La-Ag-Au-Sn compound La$_2$AgAu$_3$Sn$_4$ in P$\bar{4}$m2, tetragonal, v$_{\mathrm{La}}$ (q = 0) defect, 30-atom host supercell | r2SCAN | DOS near E$_F$ (about ±0.4 eV) 0.386 states/eV per atom
Ba-Sr-Pd-Ag compound BaSrPdAg in C2, monoclinic | r2SCAN+D3(BJ) | DOS near E$_F$ (about ±0.4 eV) 0.492 states/eV per atom
Hf6ZnGa2 in P-62m, neutral Zn-on-Ga antisite, 27-atom cell | PBEsol | DOS near E$_F$ (about ±0.4 eV) 0.951 states/eV per atom
AlB$_2$ (aluminum boride) in P6/mmm, hexagonal, Sn$_{\mathrm{Al}}$ defect, 1 in every 8 substituted | WC | DOS near E$_F$ (about ±0.4 eV) 0.147 states/eV per atom
V-W-Cr compound VW$_3$Cr$_4$ in P4/mmm, tetragonal | PBEsol | DOS near E$_F$ (about ±0.4 eV) 0.569 states/eV per atom
Pt$_3$S$_3$Se$_7$Sn$_2$ in P3m1, trigonal, In$_{\mathrm{Sn}}$ defect (next to 6 Se), 1 in every 6 substituted | LDA | DOS near E$_F$ (about ±0.4 eV) 0.214 states/eV per atom
Ti3Nb3Si4 in Amm2, neutral Ti vacancy (6-fold site), 30-atom cell | HSE06 | DOS near E$_F$ (about ±0.4 eV) 0.370 states/eV per atom
Sc5TeSe5 in P-1, Br substituting for Se (site 3 of 3), 1 in 15 | PBEsol | DOS near E$_F$ (about ±0.4 eV) 0.498 states/eV per atom
Pt-Ag compound PtAg$_3$ in Pm$\bar{3}$m, cubic, Ir$_{\mathrm{Pt}}$ defect, 1 in every 8 substituted | LDA | DOS near E$_F$ (about ±0.4 eV) 0.446 states/eV per atom
W-Al compound WAl$_4$ in P1, triclinic, Co$_{\mathrm{Al}}$ defect (site 5 of 7), 1 in every 24 substituted | HSE06 | DOS near E$_F$ (about ±0.4 eV) 0.227 states/eV per atom
Ta2CN in P-3m1, F substituting for N, 1 in 8 | PBEsol | DOS near E$_F$ (about ±0.4 eV) 0.432 states/eV per atom
face-centered cubic Ag | r2SCAN+SOC | DOS near E$_F$ (about ±0.4 eV) 0.283 states/eV per atom
UNi2Si2 in Fmmm, Ge substituting for Si, 1 in 12 | r2SCAN | DOS near E$_F$ (about ±0.4 eV) 0.671 states/eV per atom | spin polarization near the Fermi level 0.92 % | net spin magnetization integrated over the cell 0.117 Bohr magnetons | largest atomic spin magnetic moment 2.179 Bohr magnetons
Mg-Ag-In compound Mg$_4$Ag$_3$In in P4/mmm, tetragonal | r2SCAN | DOS near E$_F$ (about ±0.4 eV) 0.254 states/eV per atom
G-phase Al$_{16}$Ni$_7$Ti$_6$, v$_{\mathrm{Ni}}$ (q = 0) defect (site 1 of 2), 29-atom host supercell | r2SCAN+rVV10 | DOS near E$_F$ (about ±0.4 eV) 0.450 states/eV per atom
CrLaOSe$_2$ in C2/m, monoclinic, Pt$_{\mathrm{Cr}}$ defect (12-fold site), 1 in every 6 substituted | r2SCAN | DOS near E$_F$ (about ±0.4 eV) 0.151 states/eV per atom | spin polarization near the Fermi level 14.17 % | net spin magnetization integrated over the cell 15.82 Bohr magnetons | largest atomic spin magnetic moment 3.143 Bohr magnetons
Fe-Co-Ni compound Fe$_3$CoNi$_6$ in P2$_1$/m, monoclinic | r2SCAN+rVV10 | DOS near E$_F$ (about ±0.4 eV) 0.647 states/eV per atom | spin polarization near the Fermi level -58.32 % | largest atomic spin magnetic moment 3.116 Bohr magnetons
Ru-Co-Al compound RuCoAl in F$\bar{4}$3m, cubic, v$_{\mathrm{Al}}$ (q = 0) defect, 24-atom host supercell | r2SCAN | DOS near E$_F$ (about ±0.4 eV) 0.859 states/eV per atom | spin polarization near the Fermi level -24.90 % | net spin magnetization integrated over the cell 22.5 Bohr magnetons | largest atomic spin magnetic moment 1.998 Bohr magnetons
Hf-Rh-Al compound Hf$_2$RhAl$_3$ in R$\bar{3}$m, rhombohedral, Au$_{\mathrm{Rh}}$ defect, 1 in every 4 substituted | WC | DOS near E$_F$ (about ±0.4 eV) 0.748 states/eV per atom
Zr8IrPt15Ag8 in I-4m2 | r2SCAN | DOS near E$_F$ (about ±0.4 eV) 0.355 states/eV per atom
Sc-Pt-Ni-Zn compound Sc$_4$Pt$_2$NiZn in R$\bar{3}$m, rhombohedral, Ta$_{\mathrm{Sc}}$ defect (14-fold site), 1 in every 16 substituted | r2SCAN | DOS near E$_F$ (about ±0.4 eV) 0.633 states/eV per atom
TaMo3S4Se4, Te substituting for S (site 2 of 4) in a sheet, 1 in 12 | LDA | DOS near E$_F$ (about ±0.4 eV) 0.377 states/eV per atom
Sr$_2$Pt$_3$AuAs$_4$ (strontium platinum gold arsenide) in P$\bar{4}$m2, tetragonal, Sr$_{\mathrm{Pt}}$ (q = 0) defect (4-fold site), 40-atom host supercell | HSEsol | DOS near E$_F$ (about ±0.4 eV) 0.265 states/eV per atom
PTeY$_2$ in R3m, rhombohedral | LDA | DOS near E$_F$ (about ±0.4 eV) 0.436 states/eV per atom